First-principles data

B2AsP (space group P-4m2) | GFN1-xTB (tight binding) | computed bandgap: 1.61 eV
Pt2PdAl (space group P4/mbm, tetragonal), neutral Pt antisite on the Pd site, 32-atom cell | r²SCAN+SOC | density of states within about 0.4 eV of the Fermi energy: 0.563 states/eV per atom
BSiPN4 (space group R3, rhombohedral), neutral N-site vacancy (3-fold site), 56-atom cell | r²SCAN | M_tot per cell: 1 μ_B | highest spin magnetic moment among all atomic sites: 0.111 μ_B
MgCd3SSe3 (space group P1) | r²SCAN | volume per atom: 27.3 A^3/atom
Cd5Zn3S6Te2 (space group R3m, rhombohedral), neutral Te-site vacancy (site 1 of 2), 48-atom cell, from the pure elements | GGA-PBEsol | E_f: 0.56 eV
Be3ZnSe4 (space group P-43m, cubic), Ag substituting for Zn, 1 in 8 | r²SCAN+D3(BJ) | computed widest band gap in the vicinity of the Fermi level: 2.872 eV | computed electronic gap between occupied and empty levels: 0.000 eV
NiAl8 (space group I4/mmm, tetragonal), Sn substituting for Al (next to 11 Al and 1 Ni), 1 in 24 | r²SCAN | unit-cell edge length a: 8.397 Å | c-axis length: 3.925 Å | ⟨dNN⟩ (dopant site, 12-fold coordination): 2.878 Å | change in average atomic volume: 2.470 %
In3Se2 (space group Fdd2), (100) surface, 12.1 Å film | GGA-PBEsol | density of states within about 0.2 eV of the Fermi energy: 0.150 states/eV per atom